DFT results

When bis(cyclopentadienyl)cobalt adsorbed on TiN(111) ending in a complete oxygen layer at the would-be nitrogen sites, with every third O atom bonded to H (0.93 nm² cell) is calculated with r²SCAN+rVV10, the adsorption-induced change in cell dipole moment, positive with the positive end outward is 0.42 e Å, the ΔΦ_ads is -0.82 eV, the shift in the adsorption energy due to zero-point vibrations is 0.07 eV and the entropy of adsorption in the harmonic approximation at 250 °C and 1 bar is -186 J/(mol K).
We ran r²SCAN+rVV10 on TiI4 adsorbed on methylated amorphous SiO2 (a model of SiOCH), with 2.8 Si-CH3 and 1.4 OH per nm² (1.45 nm² cell) (remark: one patch of a glass that a learned potential made; the slab may have a lower form) and found that its adsorption-induced change in cell dipole moment, positive with the positive end outward is -0.01 e Å, its shift in the adsorption energy due to zero-point vibrations is 0.01 eV and its entropy of adsorption in the harmonic approximation at 250 °C and 1 bar is -182 J/(mol K).
When (tert-butyl)phosphine adsorbed on H/Si(110) (1 H on each first-layer Si) (1.25 nm² cell) is calculated with r²SCAN+rVV10, the adsorption-induced change in cell dipole moment, positive with the positive end outward is 0.23 e Å, the shift in the adsorption energy due to zero-point vibrations is 0.01 eV and the entropy of adsorption in the harmonic approximation at 250 °C and 1 bar is -148 J/(mol K).
We ran r²SCAN+rVV10 on bis(cyclopentadienyl)dimethylhafnium adsorbed on clean (001) surface of C54-type TiSi2 (1.57 nm² cell) (remark: a lower, reacted state exists; the slab has a lower form) and found that its adsorption-induced change in cell dipole moment, positive with the positive end outward is 0.91 e Å, its ΔΦ_ads is -1.05 eV, its shift in the adsorption energy due to zero-point vibrations is 0.01 eV and its entropy of adsorption in the harmonic approximation at 250 °C and 1 bar is -190 J/(mol K).
We ran r²SCAN+rVV10 on (cyclopentadienyl)tris(dimethylamido)hafnium adsorbed on amorphous HfO2 surface with an OH density of 6.7 nm⁻² (1.19 nm² cell) (remark: includes a rearrangement of the surface; one patch of a glass that a learned potential made) and found that its adsorption-induced change in cell dipole moment, positive with the positive end outward is 0.25 e Å, its shift in the adsorption energy due to zero-point vibrations is 0.16 eV and its entropy of adsorption in the harmonic approximation at 250 °C and 1 bar is -300 J/(mol K).
We ran r²SCAN+rVV10 on RuO4 adsorbed on bare molybdenum(110) (1.12 nm² cell) and found that its adsorption-induced change in cell dipole moment, positive with the positive end outward is -0.30 e Å, its ΔΦ_ads is 0.44 eV, its shift in the adsorption energy due to zero-point vibrations is -0.01 eV and its entropy of adsorption in the harmonic approximation at 250 °C and 1 bar is -182 J/(mol K).
When chlorotrimethylsilane adsorbed on bare W(110) (1.13 nm² cell) is calculated with r²SCAN+rVV10, the adsorption-induced change in cell dipole moment, positive with the positive end outward is 0.76 e Å, the ΔΦ_ads is -1.22 eV, the shift in the adsorption energy due to zero-point vibrations is -0.01 eV and the entropy of adsorption in the harmonic approximation at 250 °C and 1 bar is -149 J/(mol K).
When TaCl5 adsorbed on non-crystalline Si3N4 with 4.3 surface NH2 and 4.3 surface NH per square nanometer (1.16 nm² cell) is calculated with r²SCAN+rVV10 (remark: includes a surface proton's move; one patch of a glass that a learned potential made; the slab has a lower form), the adsorption-induced change in cell dipole moment, positive with the positive end outward is -1.20 e Å, the shift in the adsorption energy due to zero-point vibrations is 0.04 eV and the entropy of adsorption in the harmonic approximation at 250 °C and 1 bar is -202 J/(mol K).
We ran r²SCAN+rVV10 on p-toluidine adsorbed on bare Ru(0001) (1.01 nm² cell) and found that its adsorption-induced change in cell dipole moment, positive with the positive end outward is 0.91 e Å, its ΔΦ_ads is -1.66 eV, its shift in the adsorption energy due to zero-point vibrations is -0.03 eV and its entropy of adsorption in the harmonic approximation at 250 °C and 1 bar is -227 J/(mol K).
When H2 adsorbed on a full inhibitor layer of (dimethylamino)trimethylsilane (bound by SiMe3(NMe2) + H* → SiC3H9* + C2H7N; 2.7 per nm²) on amorphous Al2O3 surface with an OH density of 7.2 nm⁻² (1.11 nm² cell) is calculated with r²SCAN+rVV10 (remark: one patch of a glass that a learned potential made; the slab has a lower form), the adsorption-induced change in cell dipole moment, positive with the positive end outward is 0.01 e Å, the shift in the adsorption energy due to zero-point vibrations is 0.04 eV and the entropy of adsorption in the harmonic approximation at 250 °C and 1 bar is -69 J/(mol K).
We ran r²SCAN+rVV10 on (cyclopentadienyl)trimethoxohafnium adsorbed on amorphous MoO3 with 4.1 OH/nm² (model of the native oxide on Mo) (1.46 nm² cell) (remark: includes a rearrangement of the surface; one patch of a glass that a learned potential made) and found that its adsorption-induced change in cell dipole moment, positive with the positive end outward is 0.85 e Å, its shift in the adsorption energy due to zero-point vibrations is 0.12 eV and its entropy of adsorption in the harmonic approximation at 250 °C and 1 bar is -279 J/(mol K).
We ran r²SCAN+rVV10 on N,N-dimethylaniline adsorbed on bare copper(111) (0.88 nm² cell) and found that its adsorption-induced change in cell dipole moment, positive with the positive end outward is 0.68 e Å, its ΔΦ_ads is -1.37 eV, its shift in the adsorption energy due to zero-point vibrations is -0.01 eV and its entropy of adsorption in the harmonic approximation at 250 °C and 1 bar is -176 J/(mol K).
When MoCl5 adsorbed on native copper oxide modeled as Cu2O(100) with 5.6 bridging OH nm⁻² (1.43 nm² cell) is calculated with r²SCAN+rVV10 (remark: an electron probably moves on adsorption; includes a rearrangement of the surface), the adsorption-induced change in cell dipole moment, positive with the positive end outward is -1.08 e Å, the shift in the adsorption energy due to zero-point vibrations is 0.00 eV and the entropy of adsorption in the harmonic approximation at 250 °C and 1 bar is -184 J/(mol K).
We ran r²SCAN+rVV10 on H2O adsorbed on a full inhibitor layer of bis(dimethylamino)dimethylsilane (bound by SiMe2(NMe2)2 + H* → SiC4H12N* + C2H7N; 2.0 per nm²) on amorphous TiO2 surface with an OH density of 4.1 nm⁻² (1.46 nm² cell) (remark: one patch of a glass that a learned potential made) and found that its adsorption-induced change in cell dipole moment, positive with the positive end outward is 0.03 e Å, its shift in the adsorption energy due to zero-point vibrations is 0.12 eV and its entropy of adsorption in the harmonic approximation at 250 °C and 1 bar is -157 J/(mol K).